Calculations on the gas-phase silylation TS for NiCl2 + SiH2Cl2 → Ni(SiHCl2)Cl + HCl (triplet PES) with ωB97X-D3(BJ) yield a r_H–Cl (forming bond) of 1.47 Å and a forming-bond H-Cl Mayer BO of 0.54.
Calculations on MoCp2Cl2 adsorbed on Mo(110) precovered with 5.7 CH3 per nm² (1.75 nm² cell) with optB88-vdW//rev-vdW-DF2 (remark: the same calculation in rev-vdW-DF2 missed its lab check on clean surfaces; an adsorbed state may be short-lived) yield an adsorption energy ΔE_ads (exothermic negative) of -1.19 eV.
Calculations on a rutile (101) TiO2/HfO2 SL (alternating 3 and 1 cation planes, zero stress, space group Pc, ideal rutile axes) with PBEsol (remark: the same calculation in PBEsol on the r2SCAN+rVV10 structure missed its lab check; the rutile cell can't hold a distortion that may lower it) yield an a-axis high-frequency permittivity ε_∞ of 6.38, an optical dielectric constant along the b axis of 6.45 and an optical-frequency dielectric constant for E ∥ c of 7.49.
With r²SCAN+rVV10, we obtain for aniline adsorbed on AlN(10-10), with one NH2 on each top Al and one H on each top N (intact molecule, surface coverage 1.08 nm^-2) a r_min(H···N), hydrogen bond N–H···N with adsorbate as H donor of 2.04 Å and a largest adsorption-induced change in N-H bond length of 0.015 Å.
Calculations on Ir_Ga in zinc blende gallium monoarsenide (charge 0, spin 1, about Cs symmetry, nucleus: As with 1 Ir at 2.40 Å and 3 Ga at 2.45 to 2.49 Å, 2.4 Å from the atom with the most spin, mean of 2 alike) with DD-PBE0 on HSE06 geometries (remark: the ground state is unsure; the isotropic part lacks core polarization) yield a ⁷⁵As isotropic hyperfine coupling constant a_iso of 52.4 MHz and a ⁷⁵As anisotropic hyperfine constant b (A∥ = a + 2b) of 15.6 MHz.
With r²SCAN+rVV10//rev-vdW-DF2, we obtain for the reaction Ru(C2H5)Cp(CO)2* → Ru(C2H5)Cp(CO)* + CO* on Ru(10-15) precovered with 4.1 C2H5 per nm² (A = 1.69 nm²) (remark: the same calculation in rev-vdW-DF2 missed its lab check on clean surfaces' barriers; any barrier to entering the layer is left out) an E_TS − E(gas-phase reactant) of -2.28 eV.
Calculations on Os migration by the vacancy mechanism in Al (space group Fm-3m) (on Al's site, paired with a vacancy of Al) with optB86b-vdW on r²SCAN geometries (remark: the same calculation in r2SCAN missed its lab check on differences between solutes) yield an intrinsic diffusion activation energy (equilibrium vacancies) of 2.53 eV and a diffusion activation energy at constant vacancy concentration of 2.01 eV.
Calculations on a shorted capacitor of polar (Pca21) Hf0.5Zr0.5O2 (001) between W(110) electrodes (8 cation planes thick, ordered alloy, bcc W strained to fit the film, abrupt single-domain model, polarization counted from cubic fluorite, with 1/2 O removed for each outermost cation at its top interface, at the bottom electrode) with RPBE on r²SCAN+rVV10 geometries (remark: the same calculation in r2SCAN+rVV10 missed its lab check; includes any change in the interface's bonding) yield a change in electron Schottky barrier height on polarization reversal (P away from minus toward the electrode) of -0.55 eV.
With r²SCAN+rVV10//rev-vdW-DF2, we obtain for adsorbed NbCl5 on the silicon-terminated (10-12) surface of NbSi2 already bearing 6.5 CH3 per square nanometer (A = 1.53 nm²) (remark: the same calculation in rev-vdW-DF2 missed its lab check on clean surfaces; the surface itself rearranges; includes a transfer of charge that depends on the cell, and is probably overstated; it may split as it lands; may include a further rebuilding of the surface; the clean surface was searched harder than the layer; it binds differently on the clean surface) a ΔE_ads relative to the clean surface (positive = weaker adsorption) of 1.55 eV.
With r²SCAN+rVV10, we obtain for a shorted capacitor of polar (Pca21) Hf0.5Zr0.5O2 (001) between RuAl(110) electrodes (8 cation planes thick, ordered alloy, CsCl-type RuAl strained to fit the film, abrupt single-domain model, polarization counted from cubic fluorite, with 1/2 H added for each outermost cation at its top interface, polarized away from the top interface) (remark: not checked against measurements) a Φ_n(top interface) − Φ_n(stoichiometric top interface) of -0.16 eV.
Calculations on an O atom (bonded to 2 In and 1 Zn; 2.64 Å from the defect) at an O vacancy (charge +2; the missing O was bonded to 3 In; nearest metals In at 1.8 Å, In at 2.4 Å, In at 2.5 Å, In at 3.2 Å and In at 3.3 Å) in amorphous 10:1:1 indium-gallium-zinc oxide with r2SCAN (remark: such values missed their lab check; a learned potential made the glass; the sign means little, as η is near 1) yield a ¹⁷O C_Q of -4.37 MHz and an EFG asymmetry parameter η of 0.90.
Calculations on NH2 on Ir(100) with rev-vdW-DF2 yield an adsorbate net charge from Bader charge analysis of -0.20 e, a ΔΦ (after minus before adsorption) at one adsorbate per 1.19 nm² of -0.47 eV and a maximum harmonic vibrational wavenumber of the adsorbate of 3452 cm⁻¹.
Calculations on the etch step *Zn + *OH + HI(g) → *Zn-I + H2O(g) (HI turning OH into H2O) on hydroxylated wurtzite ZnO(0001) (5.6 nm⁻² bridging OH) (in-plane cell area of 1.08 nm²) with RPBE//r²SCAN+rVV10 (remark: not checked against measurements; a better way to the gas may need less; no saddle was found; the polar slab has an unscreened field) yield an overall E_a (max. rise from any state to a later one, incl. desorption) of 0.59 eV.
Calculations on the etch step *Y + *OH + HCl(g) → *Y-Cl + H2O(g) (HCl turning OH into H2O; once the site has reacted with 1 HCl) on bare bixbyite Y2O3(111) (1.94 nm² cell) with HSE06-D3(BJ)//r²SCAN+rVV10 yield a bottom of the slab's unoccupied states relative to vacuum at the end of the step, with any evolved gas removed of -2.32 eV.
Calculations on diffusion of the interstitial F along the Σ3 (112)[1-10] symmetric tilt grain boundary in L12 Al3Sc with PBEsol (remark: not checked against measurements) yield an E_seg relative to the same defect in bulk Al3Sc (negative = bound) of -1.01 eV.
Calculations on MgCp2 adsorbed on Ge(100)-(2×1), with one OH and one H on each dimer, and every OH on the same side of the row (intact molecule, surface coverage 0.78 nm^-2) with r²SCAN+rVV10 (remark: not checked against measurements; partly dissociated, with a bond stretched by over 18%) yield an adsorbate binding energy E_b (more negative = stronger binding) of -1.01 eV.
With r²SCAN+rVV10, we obtain for the reaction Zr-O + NH3 → Zr-NH2 + H-O of one molecule with one Zr-O bond in a-Zr2Al2O7 (one typical site with d(Zr–O) = 2.02 Å, CN(attacked Zr) = 7 O, CN(leaving O) = 1 Al + 2 Zr, angles at O = 106° and 121° to this bond) (remark: not checked against measurements; a learned potential made the glass; other bonds change too; the search is unsure in glasses with a metal; includes a lasting rearrangement of the glass) an E(pre-reaction complex) − E(empty glass) − E(free molecule) of 2.87 eV.
Calculations on antipolar Pbca HfO2 co-doped with 6.25% Al on the cation sublattice and 3.12% H on the anion sublattice (fully relaxed Hf30Al2O62H2 supercell, one special quasi-random structure) with r2SCAN (remark: not checked against measurements) yield a shortest edge length of the pseudo-cubic unit cell of 4.988 Å, a b_pc (a_pc ≤ b_pc ≤ c_pc) of 5.027 Å and a largest pseudocubic lattice parameter of 5.197 Å.
Calculations on the surface step Ta(CH3)3Cl2* + Si* → Ta(CH3)3Cl* + SiCl* on the Si-terminated TaSi2(10-12) surface carrying 11.8 preadsorbed Si per nm² (A = 1.53 nm²) with r²SCAN+rVV10//rev-vdW-DF2 (remark: the same calculation in rev-vdW-DF2 missed its lab check on clean surfaces' barriers; the surface itself rearranges; the saddle has no imaginary mode on a rigid slab; the barrier may be too low, as DFT didn't follow the whole path; DFT didn't follow the whole path) yield an activation energy relative to the separately adsorbed reactants of 1.16 eV.
Calculations on interstitial H near the interface of amorphous Al2O3 on SnO(001) (0.0 Å into SnO from interface 1, bonded to 1 O in charge state +1 and to 1 Sn in charge state -1) with HSE06+D3(BJ) (remark: one site in one model; one charge is only metastable; includes a wider rearrangement of the stack; the H stays a proton, with its electrons on the stack's own atoms; this method missed its lab check) yield an E_t − E_v (+1/0), SnO of 0.72 eV, an E_CBM(SnO) − ε(+1/0) of -0.48 eV, an E(+1/0) − E_V, with E_V of amorphous Al2O3 of 3.71 eV and a separation between the amorphous Al2O3 conduction-band edge and the +1/0 trap level, E_C − E_t of 1.73 eV.
With r2SCAN, we obtain for an In atom (bonded to 5 O; to 6 O without the defect; 2.45 Å from the defect) at an O vacancy with one H 2.2 Å away (charge -1; as H on metal; the missing O was bonded to 1 In, 1 Ga and 2 Zn; the metals nearest to the vacant site are Zn at 1.4 Å, Ga at 1.5 Å, Zn at 2.0 Å, In at 2.4 Å and Zn at 3.4 Å) in amorphous In-Ga-Zn oxide (In:Ga:Zn = 4:2:3) (remark: such values missed their lab check, which had only other elements; a learned potential made the glass; it may ionize in a larger cell; metals trap two of the electrons, and in HSE06 such forms are almost never as stable as charge +1; the sign means little, as η is near 1) a ¹¹⁵In nuclear quadrupole coupling constant (C_Q) of 273 MHz and an EFG asymmetry parameter η of 0.98.
With LC-ωPBE-D3(BJ)/SMD//B3LYP-D4 with no outer waters and a literature proton hydration energy, we obtain for the formation of [Sn(C6H4O2)(OH)]⁻ from aqueous [Sn(C6H4O2)(H2O)2] with release of H2O and H⁺ (ligand, in any protonation state: catecholate) (remark: the same calculation in ωB97M-V/SMD missed its lab check; the method's mean absolute error on like measurements is 4.1 log units) a pKa value at 25 °C of 6.2.
With RPBE//rev-vdW-DF2, we obtain for the reaction Rh(Me-amd)(CO)2* → Rh(Me-amd)(CO)* + CO* on Rh(111) precovered with 5.7 NH per nm² (1.57 nm² cell, Me-amd: N,N'-dimethylacetamidinate) an activation energy from the adsorbed reactant of 0.31 eV, an E_TS − E(gas-phase reactant) of 0.04 eV and a transition-state energy relative to that on the clean surface, both referenced to the gas phase of 0.62 eV.
With r²SCAN+rVV10, we obtain for the reaction O-H* + AlCl3 → O-AlCl2* + HCl (first ligand exchange) on monoclinic HfO2(-111) hydroxylated to 2.3 terminal OH/nm² and 2.3 bridging OH/nm², with 2.3 H2O/nm² (simulation cell of area 1.31 nm²) (remark: not checked against measurements; other bonds change too) a reaction energy from separated reactants to separated products of -2.11 eV, a net energy change for adsorption plus surface reaction, starting from separated reactants and excluding product desorption of -2.78 eV and an energy required to desorb the gaseous product of 0.67 eV.